{"formula": "Mn2PdF6", "sg": "P-31m", "xc": "r²SCAN+U", "V/N [Å³ per atom]": 13.1}